Simulation summary

GGA-PBEsol gives trigonal AlBN2 [P3m1] ((0001) plane strained biaxially by +4.5%, remaining dimensions unchanged) a static permittivity of 13.6.
LDA predicts that monoclinic VHfSe4 [Pc] has a computed band gap of 0.00 eV.
r²SCAN gives monoclinic PdIrTi2Si4 [Pm] (ε_biax = -3% in the (001) plane) a computed band gap of 0.00 eV.
PET-OMat-S (machine-learned potential) predicts that orthorhombic In2SeS [Pmn21] has a volume of 27.9 Å³ per atom.
GGA-PBE gives a 2D sheet of TiOCl (titanium(III) oxide chloride) a density of states within about 0.2 eV of the Fermi level of 0.486 states/eV per atom.
MACE-MPA-0 (machine-learned potential) gives monoclinic Si3N2P2 [Pm] an energy of formation of -0.33 eV per atom.
rev-vdW-DF2 predicts that trigonal SnWTe4 [P3m1] (pressure: 3 GPa) (remark: doubtful: the result may have an error that comes from the set-up or the analysis) has a density of states within about 0.2 eV of the Fermi level of 0.557 states/eV per atom.
GGA-PBEsol gives tetragonal BaK2GeO4 [I-4] (pressure: 12 GPa) a hole mass (harmonic mean over directions) of 1.695 m_e.
PBE+D3(BJ) gives monoclinic GaCuI3Br [Cm] a volume of 29.5 Å³ per atom.
LDA gives cubic In4Sb3P [P-43m] (remark: doubtful) a shear modulus (Hill average) of 19.09 GPa, a Young's modulus (Hill average) of 51.07 GPa, an elastic constant C11 of 71.04 GPa, an elastic constant C12 of 42.95 GPa, an elastic constant C44 of 23.46 GPa and a Poisson's ratio (Hill average) of 0.337.
PET-OMat-S (machine-learned potential) predicts that orthorhombic SnZnHg3Pt3 [Pmm2] has a lowest optical phonon at the zone centre (negative if imaginary) of -43.19 cm⁻¹.
PBE+D4 gives hexagonal Al2GaN3 [P63mc] (+5.4% [1-100]/[0001] shear strain) a mean electron mass of 0.25 electron masses.